Simulation summary

| Crystal | Symmetry | Case | Theory | Remark | Result |
|---|---|---|---|---|---|
| cubic Ag (silver) | Fm-3m, no. 225 | isolated 1.19 nm thick (111) slab, 5 atomic layers thick, top surface covered by an ordered hydrogen overlayer at 6.9 atoms nm⁻² | PBEsol on rescaled r2SCAN geometries | - | density of states at the Fermi level (per atom of the conductor) 0.277 states/(eV atom) |
| α-alumina | R-3c, no. 167 | Ca on the Al site adjacent to Si on the Al site, charge -1, spin 1/2, about C1 symmetry, nucleus: O with 1 Si at 1.72 Å and 3 Al at 1.90 to 2.06 Å, 1.72 Å from the atom with the most spin | DFT-HSE06 | this charge is never the stable one | net p spin on the atom (in its PAW sphere) 0.026 electrons |
| 5-atom In cluster on bare β-Mo2N(001) | - | most favorable adsorption geometry found, cluster unreacted with the surface | DFT-PBEsol | the same calculation in r2SCAN+rVV10 missed its lab check | binding energy per atom against isolated adatoms (positive if bound) 0.10 eV; energy to detach one atom as an isolated adatom 0.13 eV; binding energy per atom against free atoms (positive if bound) 3.31 eV; energy to split into adsorbed clusters of 3 and 2 atoms 0.44 eV |
| NiSi | Pnma | O migration by the interstitial mechanism | RPBE on rescaled r2SCAN geometries | not checked against measurements | migration barrier for diffusion along [010] (without zero-point energy) 0.45 eV; migration barrier for diffusion along [010] (with zero-point energy from r2SCAN) 0.42 eV |
| gas-phase dissociation YEt2(OH) → YEt2 + OH | - | - | B2GP-PLYP-D3(BJ)//ωB97X-D3(BJ) | not checked against measurements | bond dissociation energy at 0 K 5.57 eV |
| gas-phase conversion of Nb(N(CH3)2)5 to Nb(N(CH3)2)4(SiH3) by Si2H6 with elimination of SiH3N(CH3)2 | - | - | r2SCAN-D4//ωB97X-D3(BJ) | not checked against measurements | activation enthalpy at 298 K (from separated reactants, singlet path) 108.8 kJ/mol |
| Pt | Fm-3m | step along [010] on the (100) surface, unreconstructed, one layer high, from the vicinal (501) surface with terraces 9.8 Å wide | DFT-PBEsol | such dipoles came out smaller than the few measured ones | step dipole moment per period (positive if it lowers the work function) 0.196 D |
| zinc-blende Si0.5Ge0.5 | - | Sn on the Ge site adjacent to a F interstitial, an ordered alloy, charge +1, C1 but nearly Cs symmetry, local vibrational mode: the 3rd highest of 5 found about its light atoms, mostly of atoms other than the defect's F | PBEsol at r2SCAN's lattice | the defect has a further local mode, which wasn't calculated | harmonic wavenumber (64-site cell, one k-point) 418 cm-1 |